At the DFT-r2SCAN level, a neutral Se-on-Te antisite defect (SeTe) (site 4 of 4) in Mg1 Se2 Te4 Zn5 in P3m1 (36-atom simulation cell, with respect to the elemental phases) shows an E$_{form}$ of -0.50 eV.

At the DFT-HSE06 level, a neutral Ni vacancy defect (VNi) in In2 N1 Ni6 in Fm$\bar{3}$m (36-atom simulation cell, with respect to the elemental phases) (remark: doubtful: it includes the strain energy of another functional's geometry) shows an E$_{form}$ of 0.74 eV.

At the DFT-PBEsol level, a neutral Au-on-Ca antisite in Ca2AuCuP2 in P-6m2 (24-atom cell, from the pure elements) shows an E$_{form}$ of 3.30 eV.

At the optB88-vdW level, a neutral Li vacancy defect (VLi) in Li1 Zr3 in I4/mmm (Zr-rich limit, 32-atom supercell) (remark: doubtful: it includes the strain energy of another functional's geometry) shows an E$_{form}$ of 2.09 eV.